Simulation summary

the reaction CH3N(C)CH2CH2NC* → CH3N(C)CH2CHNC* + H* on Al/Co-terminated CoAl(110) by harmonic transition-state theory on optB88-vdW//rev-vdW-DF2 (remark: the same calculation in rev-vdW-DF2 missed its lab check on barriers) -> log10 of the forward rate constant in s⁻¹ (200 °C) 0.3, log10 of the forward rate constant in s⁻¹ (300 °C) 2.6, log10 of the forward rate constant in s⁻¹ (400 °C) 4.2, log10 of the backward rate constant in s⁻¹ (300 °C, per site at unit coverages) 2.4
amorphous InGaZnO_x (In/Ga/Zn molar ratio 3/1/1), In atom (bonded to 5 O; 3.84 Å from the defect) at interstitial H (charge +1; as a hydroxyl; nearest metals In at 2.4 Å, In at 2.8 Å, Zn at 2.8 Å, In at 2.8 Å and In at 2.9 Å) by HSE06 on r2SCAN geometries (remark: such values missed their lab check, which had only other elements; a learned potential made the glass) -> quadrupole coupling C_Q of ¹¹⁵In 179 MHz
single Mo adatom on the Ru_0.75Ir_0.25 top layer of Ru(0001) by RPBE (remark: not checked against measurements; the added element's arrangement is assumed) -> hopping diffusion barrier in the easiest direction 0.614 eV
the Σ5 (310)[001] symmetric tilt grain boundary in CsCl-type NiAl by DFT-PBEsol (remark: not checked against measurements) -> work of separation 3.66 J/m²
amorphous Al2O3 with 7.2 OH/nm², reaction W(CO)6 → W(CO)5* + CO at a full inhibitor layer of aniline (bound by aniline + OH* → C6H6N* + H2O; 4.5 per nm²), less one molecule per cell,, 1.11 nm² supercell, gas pressure 10 Pa by transition-state theory on r2SCAN+rVV10 (remark: not checked against measurements; from a constrained structure, not a true saddle; one patch of a glass that a learned potential made; the slab has a lower form; with estimated vibrations) -> log10 of the net rate per site in s⁻¹, ignoring competing reactions (150 °C) -28.2, log10 of the net rate per site in s⁻¹, ignoring competing reactions (250 °C) -22.9, log10 of the net rate per site in s⁻¹, ignoring competing reactions (350 °C) -19.3
gas-phase reaction BH2(NHMe) → BH2 + NHMe by a collision-limit estimate on ωB97M(2)//PBE0-D3(BJ) (remark: not checked against measurements) -> log10 of an upper bound on the high-pressure rate constant in s⁻¹ (200 °C) -44.9, log10 of an upper bound on the high-pressure rate constant in s⁻¹ (300 °C) -33.7, log10 of an upper bound on the high-pressure rate constant in s⁻¹ (400 °C) -25.9
β-ZrF4 (100) surface, reaction Zr(HCOO)4* → Zr vacancy + Zr(HCOO)4(g) at a top Zr atom (originally bonded to 6 F), 1.54 nm^2 surface supercell by r2SCAN+rVV10 (remark: not checked against measurements; a state may be metastable) -> desorption energy of the etch product 4.62 eV
gas-phase reaction PH2(OSiMe3) → PH2 + OSiMe3 by a collision-limit estimate on ωB97M-V//PBE0-D3(BJ) (remark: not checked against measurements) -> log10 of an upper bound on the high-pressure rate constant in s⁻¹ (200 °C) -24.4, log10 of an upper bound on the high-pressure rate constant in s⁻¹ (300 °C) -16.9, log10 of an upper bound on the high-pressure rate constant in s⁻¹ (400 °C) -11.6
SiO2 on Si(111), mean line of the regular Si atoms inside the amorphous SiO2 in a stack by PBEsol ΔSCF on HSE06 geometries (remark: one small model of the interface; includes this model's interface dipole) -> core-level Si 2p binding energy (from the valence band maximum of Si, calibrated to one measured line) 103.21 eV
gaseous W(OMe)2⁻, quartet, anion of: dimethoxotungsten by r2SCAN-D4//ωB97X-D3(BJ) (remark: the ion is at best metastable) -> electronic energy of the doublet relative to the quartet 0.10 eV
single gas-phase pair of neutral Cl and I atoms, lab energies for Cl on stationary I, classical scattering off the repulsive wall of the lowest electronic state found by scalar-relativistic r2SCAN (remark: not checked against measurements) -> nuclear stopping cross section (at 128 eV) 205 eV Å², nuclear stopping cross section (at 384 eV) 368 eV Å², nuclear stopping cross section (at 1279 eV) 611 eV Å², nuclear stopping cross section (at 3838 eV) 881 eV Å²
bare monoclinic ZrO2(-111), surface O atom (bonded to 2 Zr, and to Al of the adsorbate; 0.1 Å above the adsorbate-free surface's top heavy atom; one of 2 alike) beside reacted AlCl3 (split into AlCl2 (on O and Zr) and Cl (on Zr)), coverage 0.75 per nm² by r2SCAN on r2SCAN+rVV10 geometries (remark: other products may be lower) -> Bader charge of O (ground state) -1.45 e, Bader charge of O (with the core hole, counting its charge) -0.86 e, range of the initial-state O 1s shifts over the like atoms (highest less lowest) 0.08 eV
an adlayer of NH3 on Si-terminated NiSi2(111), 1.15 nm² cell by RPBE//rev-vdW-DF2 (remark: not checked against measurements) -> mean adsorption energy per adsorbate (negative if bound) (0.9 per nm²) -0.38 eV, mean adsorption energy per adsorbate (negative if bound) (3.5 per nm²) -0.12 eV, mean adsorption energy per adsorbate (negative if bound) (4.3 per nm²) -0.01 eV, mean adsorption energy per adsorbate (negative if bound) (5.2 per nm²) 0.10 eV
polar dissociation of an isolated CoS2 molecule to CoS⁺ and S⁻ by electron impact by PBE0-D3(BJ)//ωB97X-D3(BJ) (remark: not checked against measurements; a ground state's spin is unsure) -> thermochemical threshold energy at 0 K 8.94 eV
gas-phase ligand-exchange reaction Al(CH3)2Cl + SiCl4 → Al(CH3)Cl2 + SiCl3CH3 by ωB97M-V//ωB97X-D3(BJ) (remark: not checked against measurements) -> reaction enthalpy at 298 K -86.3 kJ/mol, Gibbs energy of reaction at 100 °C and 1 bar -88.4 kJ/mol, Gibbs energy of reaction at 200 °C and 1 bar -89.3 kJ/mol, Gibbs energy of reaction at 300 °C and 1 bar -90.2 kJ/mol, Gibbs energy of reaction at 400 °C and 1 bar -91.1 kJ/mol
insertion channel of the gas-phase SiCl2 + Al(CH3)3 reaction leading to Al(SiCl2CH3)(CH3)2 by ωB97M-V//ωB97X-D3(BJ) -> reaction enthalpy at 298 K -142.1 kJ/mol, Gibbs energy of reaction at 100 °C and 1 bar -85.0 kJ/mol, Gibbs energy of reaction at 200 °C and 1 bar -69.0 kJ/mol, Gibbs energy of reaction at 300 °C and 1 bar -53.0 kJ/mol, Gibbs energy of reaction at 400 °C and 1 bar -37.1 kJ/mol
WN (tungsten mononitride) (Pm-3m, No. 221), V_N–F complex, F with 4 W and 8 N neighbors, including N vacancy formation, chemical potentials from gaseous F2 for F and the pure element for N by RPBE on rescaled r2SCAN geometries (remark: not checked against measurements) -> solution energy (without zero-point energy) -1.22 eV, solution energy (with zero-point energy from r2SCAN) -1.19 eV
amorphous In-Ga-Zn oxide (In:Ga:Zn = 4:2:3), In atom (bonded to 6 O; 3.61 Å from the defect) at interstitial H (charge +1; as a hydroxyl; nearest metals Ga at 2.3 Å, Zn at 2.4 Å, Ga at 2.8 Å, In at 3.1 Å and Zn at 3.2 Å) by DFT (r2SCAN) (remark: such values missed their lab check, which had only other elements; a learned potential made the glass) -> quadrupole coupling C_Q of ¹¹⁵In 124 MHz, field-gradient asymmetry η 0.28
amorphous InGaZnO_x (In/Ga/Zn molar ratio 1/3/2), O vacancy holding one H (charge 0; as H on metal; the missing O was bonded to 2 Ga and 1 Zn; nearest metals Ga at 1.7 Å, Zn at 2.0 Å, Ga at 2.8 Å, Ga at 3.3 Å and Ga at 3.3 Å) by DFT (r2SCAN) (remark: not checked against measurements; a learned potential made the glass; it may ionize in a larger cell; this form is never the stable one in HSE06) -> standard deviation of the whole ESR pattern from In, Ga and H hyperfine splittings 80.1 mT, standard deviation of the whole ESR pattern from In, Ga and H hyperfine splittings (without the nucleus that adds most) 28.4 mT, participation ratio of the spin (as a share of a cell of about 170 atoms) 0.039
4H-silicon carbide, (Va_Si–As_Si) defect complex, 4H polytype, charge -1, spin 1, on the quasi-cubic site of Si and the quasi-cubic site of Si, about C1 symmetry, nucleus: C with 3 Si at 1.80 to 1.81 Å, 3.34 Å from the atom with the most spin by hybrid DFT (HSE06) -> principal ¹³C hyperfine value (smallest in size) 30.3 MHz, principal ¹³C hyperfine value (middle in size) 30.8 MHz, principal ¹³C hyperfine value (largest in size) 58.9 MHz, core-polarization part of the isotropic ¹³C hyperfine coupling -10.4 MHz
the aqueous oxidation of the Si-Si bond of SiH2(OH)-SiH2BH3⁻ (a cluster model of boron-doped silicon) by H2O2, 3 further explicit waters, etchant at 1 mol/L, an alternative to the lowest path found, multistep oxidation by PBE0-D3(BJ)/SMD//B3LYP-D4 (remark: this method missed its lab check) -> Gibbs energy barrier at 25 °C (largest rise from the reactants or any minimum reached first) 110.0 kJ/mol
fluorinated (111)-oriented slab of bixbyite Y2O3 with 3.1 × 10¹⁴ fluorine atoms per cm², reaction Y(hfac)2* + F* + Hhfac(g) → Y(hfac)3* + HF(g) at a top Y atom (originally bonded to 3 O and 3 F), 1.94 nm^2 surface supercell by r2SCAN+rVV10 (remark: not checked against measurements; a state may be metastable) -> reaction energy of the ligand's uptake 0.73 eV
m-Hf0.5Zr0.5O2 (010) slab in vacuum (P21/c, 6 cation layers), layered Hf/Zr ordering, 1 adsorbed HCl per face, 27 Å² surface cell by PBEsol on r2SCAN+rVV10 geometries (remark: not checked against measurements) -> surface energy (mean of both faces, relative to the crystal and free HCl at 0 K) 0.68 J/m², energy relative to the bulk monoclinic (P21/c) phase and free HCl at 0 K 188.5 meV per cation, energy change from the bare film (per HCl taken up, negative if favorable) -1.183 eV
polar orthorhombic (Pca21) Hf0.5Zr0.5O2, (001) film at -1% biaxial strain, one quasi-random Hf16Zr16O64 cell, uniform polarization reversal with the polar and spacer layers swapping roles by r2SCAN+rVV10 -> mean travel of the anions relative to the cations 0.591 Å, effective charge of an anion over its travel -2.00 e
gas-phase dissociative electron attachment e⁻ + TiCl(OEt) → TiCl + OEt⁻ by PBE0-D3(BJ)//ωB97X-D3(BJ) (remark: not checked against measurements) -> thermochemical threshold energy at 0 K 3.15 eV
rhombohedral LaAlO3 (R-3c), Cu migration by the interstitial mechanism, path: the lowest for long-range travel, charge +1 by hybrid DFT (HSE06) (remark: rough, as the host's stress is far from linear; a rival form or path lies close; an unconfirmed saddle; not checked against measurements) -> migration volume (positive if pressure raises the barrier) 4.0 Å³, slope of the migration barrier with tensile biaxial strain in the (001) plane -20 meV/%, slope of the migration barrier with tensile strain under uniaxial stress along [100] (minimum over orientations) -24 meV/%, slope of the migration barrier with tensile strain under uniaxial stress along [100] (maximum over orientations) 26 meV/%
O interstitial in amorphous In2O3, charge -2, as an oxide ion, with O bonded to In at 2.07 Å, In at 2.18 Å, In at 2.24 Å, In at 2.26 Å by DFT (r2SCAN) (remark: a learned potential made the glass) -> highest harmonic wavenumber of the defect's atoms, with the host held 532 cm-1, Bader charge of that O -1.28 e
single gas-phase pair of neutral F and Pb atoms, lowest electronic state found, head-on collision, vs. center-of-mass energy by scalar-relativistic CCSD(T) (remark: not checked against measurements; lacks spin-orbit coupling, which matters here) -> distance of closest approach (at 1 eV) 1.549 Å, distance of closest approach (at 3 eV) 1.499 Å, distance of closest approach (at 10 eV) 1.383 Å, distance of closest approach (at 30 eV) 1.216 Å, distance of closest approach (at 100 eV) 0.978 Å
amorphous InGaZnO4 cooled from the melt at 270 K/ps, O atom (bonded to 1 In, 1 Ga and 2 Zn; 3.63 Å from the defect) at an O vacancy (charge 0; the missing O was bonded to 1 In and 3 Zn; nearest metals In at 1.4 Å, Zn at 1.7 Å, Zn at 2.1 Å, Zn at 2.4 Å and Ga at 3.7 Å) by DFT (r2SCAN) (remark: such values missed their lab check; a learned potential made the glass) -> quadrupole coupling C_Q of ¹⁷O -3.19 MHz, field-gradient asymmetry η 0.50
amorphous oxide of In and Ga in the atomic ratio 1:1, O atom (neighbours Ga at 1.83 Å (which has 4 O), Ga at 1.87 Å (4 O), In at 2.09 Å (5 O)), sample 3, generated by quenching, no defect introduced, smeared by 1 eV, energy axis anchored to the peak position measured for ZnO by r2SCAN with half a core hole (remark: such values missed their lab check; a learned potential made the glass) -> onset of the O K-edge absorption (where the cross-section reaches 0.25 Mb) 532.82 eV, centroid of the O K-edge absorption (over 528 to 548 eV) 539.05 eV, peak energy of the O K-edge absorption (1st of 3 peaks) 535.2 eV, peak energy of the O K-edge absorption (2nd of 3 peaks) 537.4 eV, peak energy of the O K-edge absorption (3rd of 3 peaks) 546.3 eV
free-standing (001) slab of tetragonal (P42/nmc) HfO2 with 2 cation layers, indices w.r.t. 3.6×3.6×5.2 Å cell, O swapped for 2 F on both sides, 2× per side per 25 Å² by r2SCAN on r2SCAN+rVV10 geometries (remark: not checked against measurements; the film left that phase as it relaxed, and what it became depends on the search; the bare film was held to its symmetry) -> energy change from the bare film (per O replaced by 2 F, taking up HF and giving off H2O, negative if favorable) -2.333 eV
m-phase Hf0.5Zr0.5O2 (P21/c) with a titanium content of 6.25% of all cations, εxx = εyy = +1% referred to the polar phase's (001) plane, this phase's own lowest-energy orientation, one SQS realization, Hf15Zr15Ti2O64 by r2SCAN+rVV10 (remark: not checked against measurements) -> mean static permittivity (at fixed strain) 20.6, static permittivity normal to the film (at fixed strain, with its long axis along the film's normal and its twofold axis in the film's plane) 16.6, mean optical permittivity 4.89, lowest principal static permittivity (at fixed strain) 16.2, middle principal static permittivity (at fixed strain) 22.5, highest principal static permittivity (at fixed strain) 23.1